Simulation summary

With rVV10, we obtain for HfMoSe2Te2 (space group P2/m) a net magnetization of 0.09 μB/atom.
With PBEsol, we obtain for Fe5Ni (space group C2/m) (+2.4% uniaxial strain along [010]) a density of states within about 0.2 eV of the Fermi energy of 1.034 states/eV per atom, an electron spin polarization in an energy window around EF of -34.30 %, a maximum local spin moment of 2.493 μ_B, an energy difference ΔE with respect to the unstrained lattice of 1.096 meV/atom and a uniaxial stress σ (positive in tension) of 1.651 GPa.
Calculations on TiSiC2 (space group P3m1) with PBE yield a theoretical bandgap of 0.84 eV.
With SevenNet-0 (machine-learned potential), we obtain for Mg2Cd2Zn3O7 (space group R3m) an E_form of -1.64 eV/atom.
With HSE06, we obtain for InGa2AlAs4 (space group Cm) (-1.5% uniaxial strain along [001]) a theoretical bandgap of 1.53 eV.
Calculations on YCoGa5 (space group P4/mmm) with BLYP yield a density of states within about 0.2 eV of the Fermi energy of 0.315 states/eV per atom.
Calculations on ordered Sn0.5Si0.5O2 (space group C2) (-3% uniaxial strain along [001]) with HSE06@PBE yield a theoretical min. direct gap of 4.676 eV.
With PBEsol, we obtain for Mo3Ru6Ni (space group P3m1) a volume per atom of 13.7 A^3/atom.
Calculations on ordered Hf0.5Zr0.5TaSi2 (space group Pmm2) (-2% biaxial strain in the (001) plane) with PBE yield a density of states within about 0.2 eV of the Fermi energy of 0.610 states/eV per atom and an average in-plane stress (tensile positive) of -1.738 GPa.
With AM05, we obtain for BiRuO3 (space group P4mm) (remark: doubtful: it includes the strain energy of another functional's geometry) an E_form of -0.77 eV/atom.
Calculations on ordered K0.5Na0.5O4I (space group R-3m) with SevenNet-l3i5+D3(BJ) (machine-learned potential) (remark: without LO-TO splitting) yield an ω_max(Γ) of 842 1/cm.
With WC, we obtain for Sn3Sb2 (space group Pn-3m) (+1% biaxial strain in the (001) plane) a theoretical bandgap of 0.00 eV. Measurements on unstrained Sn3Sb2 (phase not stated) find a band gap of 0 eV (a metal, no gap).
Calculations on cuprous oxide (space group Pn-3m) (+3% uniaxial strain along [111], other dimensions held) with PBE yield an energy difference ΔE with respect to the unstrained lattice of 3.838 meV/atom and a uniaxial stress σ (positive in tension) of 3.214 GPa.
Calculations on Ta3AlC2 (space group P6_3/mmc) (-2.4% biaxial strain in the (10-10) plane) with PBE yield a cell length c of 18.80 angstrom, a density ρ of 12.72 g/cm³, a mean nearest-neighbour distance of 2.277 angstrom, a min. Al–1NN distance of 2.796 angstrom, a distance from aluminum to the furthest atom in its first coordination sphere of 3.118 angstrom and an out-of-plane strain normal to (10-10) of 1.517 %. Experiment gives unstrained Ta3AlC2 (P63/mmc) a = 3.09, c = 19.16 Å and a density of 12.2 g/cm³ (theoretical density from lattice parameters).
With r2SCAN, we obtain for Cs2Te3 (space group Cmc2_1) a unit-cell edge length a of 8.710 angstrom, a lattice parameter b of 12.34 angstrom, a cell length c of 8.753 angstrom, a density ρ of 4.577 g/cm³, a mean nearest-neighbour distance of 3.222 angstrom and a min. Cs–1NN distance of 3.841 angstrom.
Calculations on ordered K0.5Li0.5S (space group P6_3/mmc) with PBEsol yield a lowest Γ-point phonon frequency excluding acoustic modes (imaginary reported as negative) of -76.06 1/cm.
Calculations on ordered Ge0.5Si0.5O2 (space group P321) with LDA (remark: doubtful: it includes the strain energy of another functional's geometry) yield an E_form of -2.48 eV/atom.
With rSCAN, we obtain for Ag6ZnIn (space group P4/mmm) (remark: doubtful: the k-mesh, or the interpolation on it, may be too coarse) a density of states within about 0.2 eV of the Fermi energy of 0.284 states/eV per atom.
Calculations on Lu3MnO6 (space group Cmc2_1) with r2SCAN yield a maximum local spin moment of 3.620 μ_B.
With PBEsol, we obtain for Nb3Ga (space group Pm-3m) an E_form of -0.15 eV/atom.
Calculations on Mg4Zn3O7 (space group R3m) with MACE-MPA-0 (machine-learned potential) yield a shear modulus (VRH average) of 81.67 GPa, a Young's modulus (Voigt–Reuss–Hill average) of 209.5 GPa, an E_rel (reference: R-3m ordering, 43% unlike pairs) of 1.574 meV/atom, a Poisson's ratio (Hill) of 0.283, a polycrystalline longitudinal elastic wave velocity vl of 7.441 km/s and a vt (polycrystal) of 4.096 km/s.
Calculations on NaLaSn2O6 (space group Fm-3m) (at 12 GPa) with revTPSS (remark: doubtful: it includes the strain energy of another functional's geometry) yield an enthalpy with the P4/mmm phase taken as zero of 73.65 meV/atom.
Calculations on TaVO5 (space group P2_1/m) with PBEsol yield a unit-cell edge length a of 3.913 angstrom, a lattice parameter b of 3.723 angstrom, a cell length c of 12.38 angstrom, a density ρ of 5.742 g/cm³, a mean nearest-neighbour distance of 1.797 angstrom and a lattice parameter β (conventional cell) of 90.01 deg.
With CHGNet 0.3.0 (machine-learned potential), we obtain for titanium nitride (remark: without LO-TO splitting) an ω_max(Γ) of 271 1/cm.
Calculations on ordered Hf0.75Ti0.25O2 (space group I-42m) with r2SCAN yield a me* of 2.99 m₀.
With PBEsol, we obtain for ordered SrHf0.5Ti0.5O3 (space group P4/mmm) a unit-cell edge length a of 5.640 angstrom, a cell length c of 4.019 angstrom, a density ρ of 6.464 g/cm³ and a mean nearest-neighbour distance of 2.137 angstrom.
Calculations on ScSbSeTe2 (space group Cm) with PBE+D3(BJ) yield a harmonic average of the effective mass of holes over crystal directions of 0.626 m₀.
With PBE+D3(BJ), we obtain for ordered Mg0.25Zn0.5Hg0.25Se (space group Pmm2) (remark: without LO-TO splitting) an ω_max(Γ) of 325 1/cm.
With vdW-DF-cx, we obtain for Ir2PdNiGe4 (space group Pm) a volume per atom of 15.4 A^3/atom.
With r2SCAN, we obtain for Nb2W2Mo (space group Cm) (+3% biaxial strain in the (001) plane) a volume per atom of 17.1 A^3/atom.
Calculations on rock-salt silver chloride (-3% biaxial strain in the (111) plane, other dimensions held) with PBE yield an energy difference ΔE with respect to the unstrained lattice of 12.48 meV/atom and an average in-plane stress (tensile positive) of -3.092 GPa.
With PBEsol, we obtain for ordered Si0.5Sn0.5 (space group P6_3/mmc) a density of states within about 0.2 eV of the Fermi energy of 0.517 states/eV per atom, a mean Fermi velocity ⟨vF⟩ of 10.60 10⁵ m/s and a ΔE (vs. I-4m2 phase) of 42.02 meV/atom.